DFT results

atomic O on Ru (0001) pre-dosed with Me-amd at 1.9 nm⁻², 1.59 nm² cell, Me-amd: N,N'-dimethylacetamidinate; rev-vdW-DF2; shortest bond from adsorbate O to surface Ru: 1.99 Å